With r2SCAN+rVV10, we obtain for KTi2VSb5 (space group Cmmm) a magnetic moment per atom of 0.00 μB per atom.

Calculations on RbNaCu2Te2 (space group P-3m1) with DFT-r2SCAN yield a magnetic moment per atom of 0.00 μB per atom.

Calculations on Mg3Ti4Co4Cu3Sb7 (space group R3) with DFT-r2SCAN yield a magnetic moment per atom of 0.00 μB per atom.

With r2SCANh, we obtain for Be15PtSe16 (space group C2/m) a magnetic moment per atom of 0.00 μB per atom.

With DFT-r2SCAN, we obtain for Ru7Nb3O20 (space group Pmmn) (remark: the magnetic order is undecided) a magnetic moment per atom of 0.00 μB per atom.

Calculations on tetragonal perovskite TiSnO3 with r2SCAN+U yield a magnetic moment per atom of 0.00 μB per atom.

Calculations on CaCu2O3 (space group Pmmn) with r2SCAN+U yield a magnetic moment per atom of 0.00 μB per atom.

With DFT-r2SCAN, we obtain for SrRhGe3 (space group Cmmm) a magnetic moment per atom of 0.00 μB per atom.

With r2SCAN+rVV10, we obtain for Nd4Bi3Te (space group I4/mmm) (remark: 4f moments left out) a magnetic moment per atom of 0.00 μB per atom.

Calculations on BaPdS (space group P63/mmc) with DFT-r2SCAN yield a magnetic moment per atom of 0.00 μB per atom.

Calculations on Hf9Co6Sb10 (space group P-4) with r2SCAN+rVV10 yield a magnetic moment per atom of 0.00 μB per atom.

Calculations on Ga2Te3 (space group Imm2) with DFT-r2SCAN yield a magnetic moment per atom of 0.00 μB per atom.

With r2SCAN+rVV10, we obtain for Cs6Ag3Ta2AsTe4S8 (space group Fddd) a magnetic moment per atom of 0.00 μB per atom.

With DFT-PBEsol, we obtain for Ni4ZnGa3Pb (space group P4/nmm) a magnetic moment per atom of 0.00 μB per atom.

With DFT-r2SCAN, we obtain for Sr3PbSc2As2O12 (space group Pn-3m) a magnetic moment per atom of 0.00 μB per atom.

With DFT-PBEsol, we obtain for KAu5 (space group P6/mmm) a magnetic moment per atom of 0.00 μB per atom.